DFT results

At the HSE06 + spin-orbit coupling level, InₓGa₁₋ₓAs (x = 0.4375)/In₀.₆₈₇₅Al₀.₁₂₅Ga₀.₁₈₇₅As₀.₃₁₂₅P₀.₆₈₇₅, (001) orientation, at the in-plane lattice constant of In₀.₇₅Al₀.₂₅As shows a ΔEc (In₀.₆₈₇₅Al₀.₁₂₅Ga₀.₁₈₇₅As₀.₃₁₂₅P₀.₆₈₇₅ relative to In₀.₄₃₇₅Ga₀.₅₆₂₅As) of 0.370 eV, a ΔEv (In₀.₄₃₇₅Ga₀.₅₆₂₅As relative to In₀.₆₈₇₅Al₀.₁₂₅Ga₀.₁₈₇₅As₀.₃₁₂₅P₀.₆₈₇₅) of 0.285 eV, a computed band gap Eg of In₀.₄₃₇₅Ga₀.₅₆₂₅As of 0.424 eV and a computed band gap Eg of In₀.₆₈₇₅Al₀.₁₂₅Ga₀.₁₈₇₅As₀.₃₁₂₅P₀.₆₈₇₅ of 1.08 eV.
At the r²SCAN+rVV10 level, Pnma HfSi(210) on R-3 CaPtF6(10-11) shows a shortest interatomic distance across the interface of 1.75 angstrom and an interfacial dipole shift of -1.60 eV.
At the r²SCAN+rVV10 level, Bi (0001) [R3̄m] on an InSiTe₃ (0001) [P3̄1m] substrate shows a shortest interatomic distance across the interface of 3.50 angstrom and an interfacial dipole shift of -0.368 eV.
At the r²SCAN level, the (10-12) surface of YAl2Si2 (P-3m1) shows a work function Φ of 4.27 eV.
At the r²SCAN+rVV10 with HSE06 band edges level, Mg₂GeO₄ (110) [Fd3̄m]/SrBiO₃ (010) [P2₁/c] shows a ΔEv (Mg₂GeO₄ relative to SrBiO₃) of -1.99 eV and a ΔEc (Mg₂GeO₄ relative to SrBiO₃) of 2.17 eV.
At the r²SCAN+rVV10 level, HfN (100) [Fm3̄m] on a GaAs (110) [F4̄3m] substrate shows a shortest interatomic distance across the interface of 2.64 angstrom and an interfacial dipole shift of -2.88 eV.
According to HSE06 + spin-orbit coupling, In₀.₈₁₂₅Ga₀.₁₈₇₅As₀.₃₁₂₅P₀.₆₈₇₅/In₀.₈₇₅Ga₀.₁₂₅As₀.₅P₀.₅, (001) orientation, at the in-plane lattice constant of InP has a ΔEc (In₀.₈₇₅Ga₀.₁₂₅As₀.₅P₀.₅ relative to In₀.₈₁₂₅Ga₀.₁₈₇₅As₀.₃₁₂₅P₀.₆₈₇₅) of -0.113 eV, a ΔEv (In₀.₈₁₂₅Ga₀.₁₈₇₅As₀.₃₁₂₅P₀.₆₈₇₅ relative to In₀.₈₇₅Ga₀.₁₂₅As₀.₅P₀.₅) of -0.113 eV, a computed band gap Eg of In₀.₈₁₂₅Ga₀.₁₈₇₅As₀.₃₁₂₅P₀.₆₈₇₅ of 1.10 eV and a computed band gap Eg of In₀.₈₇₅Ga₀.₁₂₅As₀.₅P₀.₅ of 0.872 eV.
At the r²SCAN+rVV10 level, YP (100) [Fm3̄m] on a TaN (100) [Fm3̄m] substrate, lattice match 2 shows a work of separation W_sep of 1.41 J m⁻², a shortest interatomic distance across the interface of 2.37 angstrom and a work function difference (YP minus TaN) of 0.979 eV.
According to r²SCAN+rVV10 with HSE06 band edges, BaSrTi₂O₆ (110) [I4mm] [perovskite (100)]/InP (110) [F4̄3m] has a ΔEv (BaSrTi₂O₆ relative to InP) of -1.86 eV and a ΔEc (BaSrTi₂O₆ relative to InP) of 0.0620 eV.
According to HSE06 + spin-orbit coupling, InₓAl₁₋ₓN (x = 0.0625)/AlₓGa₁₋ₓN (x = 0.8125), (0001) orientation, at the in-plane lattice constant of AlN has a ΔEc (Al₀.₈₁₂₅Ga₀.₁₈₇₅N relative to In₀.₀₆₂₅Al₀.₉₃₇₅N) of 0.0923 eV, a computed band gap Eg of In₀.₀₆₂₅Al₀.₉₃₇₅N of 4.97 eV and a computed band gap Eg of Al₀.₈₁₂₅Ga₀.₁₈₇₅N of 5.18 eV.
At the r²SCAN level, TiW (110) (Cmmm, orthorhombic) shows an E_surf of 2.76 J m⁻².
According to r²SCAN+rVV10 with HSE06 band edges, FeP₂ (010) [Pnnm]/ZnO (101̄0) [P6₃mc] has a ΔEv (FeP₂ relative to ZnO) of 1.35 eV and a ΔEc (FeP₂ relative to ZnO) of 0.442 eV.
At the r²SCAN+rVV10 level, Zr (0001) [P6₃/mmc] on a HfIr₃ (100) [Pm3̄m] substrate, lattice match 2 shows a work of separation W_sep of 6.40 J m⁻², a shortest interatomic distance across the interface of 2.58 angstrom and a work function difference (Zr minus HfIr₃) of -0.772 eV.
According to r²SCAN+rVV10 with HSE06 band edges, Pt(111) on ZrO2(001) (baddeleyite structure) has an n-type Schottky barrier of 1.91 eV.
At the r²SCAN+rVV10 level, R-3m SrNiF6(11-20) on R-3m CuRhO2(01-12) shows a work of separation W_sep of 1.58 J m⁻², a shortest interatomic distance across the interface of 2.01 angstrom and an interfacial dipole shift of 2.57 eV.
According to r²SCAN with HSE06 band edges, HfO₂ with an Ir₃Mg overlayer (remark: a learned potential made the glass; doubtful) has a p-type Schottky barrier of 3.77 eV.
According to r²SCAN+rVV10, P63/mmc InSe(0001) on F-43m BAs(111)B has a work of separation W_sep of 0.236 J m⁻² and a shortest interatomic distance across the interface of 3.67 angstrom.
At the r²SCAN+rVV10 level, P4/mmm NbIr(101) on P41212 TeO2(101) shows a shortest interatomic distance across the interface of 1.99 angstrom and an interfacial dipole shift of -0.467 eV.
At the r²SCAN+rVV10 with HSE06 band edges level, P-4m2 AlInP2(001) [zincblende (100)] on Cmc21 SrBi2Ta2O9(100) shows a ΔEv (AlInP₂ relative to SrBi₂Ta₂O₉) of 2.21 eV and a ΔEc (AlInP₂ relative to SrBi₂Ta₂O₉) of 0.657 eV.
At the r²SCAN+rVV10 level, NiSb (101̄1) [P6₃/mmc] on a TaN (100) [Fm3̄m] substrate, lattice match 2 shows a work of separation W_sep of 2.36 J m⁻², a shortest interatomic distance across the interface of 1.92 angstrom and a work function difference (NiSb minus TaN) of 1.35 eV.
At the r²SCAN+rVV10 level, β-K2SO4-type Cs₂SeO₄ (Pnma, orthorhombic) shows a crystal density of 4.60 g cm⁻³, a signed distance to the hull of all other phases (positive above) of -183 meV atom⁻¹ and a cohesive energy of the solid of 3.86 eV/atom. Experiment gives it a density of 4.4528 g/cm³ (293 K).
According to r²SCAN+rVV10 with HSE06 band edges, PbBr₂ (001) [Pnma]/CdP₂ (010) [Pna2₁] has a ΔEv (PbBr₂ relative to CdP₂) of -2.09 eV and a ΔEc (PbBr₂ relative to CdP₂) of -0.692 eV.
At the r²SCAN+rVV10 level, Nb₃Si₂ (100) [P4/mbm] on a KTbS₂ (0001) [R3̄m] substrate shows a shortest interatomic distance across the interface of 2.77 angstrom and an interfacial dipole shift of 3.65 eV.
According to r²SCAN+rVV10 with HSE06 band edges, PbTiO₃ (210) [P4mm] contacted by TiN (100) [Fm3̄m] (remark: this method failed a lab check: a barrier's change between two metals on one substrate) has an n-type Schottky barrier of 0.283 eV and a p-type Schottky barrier of 2.57 eV.